DFT results

| formula | symmetry | system | functional | height above the unrelaxed step edge [Å] | offset from the unrelaxed step edge towards the lower terrace [Å] | shortest N-Cu distance [Å] |
|---|---|---|---|---|---|---|
| copper | No. 225 | atomic N adsorbate on the (100)-oriented surface, unreconstructed, with the step along [011], on the vicinal (9 -1 1) surface with terraces 11.4 Å wide, one N per 7.6 Å of step, with N at the step, bonded to 2 Cu of the terrace, 2 Cu of the step's foot and 1 Cu beneath the surface | PBEsol | -1.38 | 2.62 | 1.87 |